Calculated properties

Calculations on Be on B's site next to C on B's site in BN [F-43m] (charge 0, atom: Be with 4 N at 1.64 to 1.68 Å, part of the defect) with r2SCAN yield a ground-state Bader charge of Be of 1.66 e.
Calculations on Be on Si's site next to Sc on Si's site in 4H-SiC [P63mc] (4H polytype, charge -1, on the Si site with 4 C at 1.88 to 1.89 Å, atom: Be with 4 C at 1.77 to 2.08 Å, part of the defect) with r2SCAN (remark: HSE06 may give another structure) yield a ground-state Bader charge of Be of 1.63 e.
With r2SCAN, we obtain for a Be atom occupying a Mo lattice site in MoP [P-6m2, hexagonal] a partial charge on beryllium from Bader analysis of 1.55 e, an atomic magnetic moment of beryllium of 0 Bohr magnetons, a relaxation volume of 0.8 Å^3, a minimum Be-P distance of 2.29 Å and a minimum Be-Mo distance of 2.53 Å.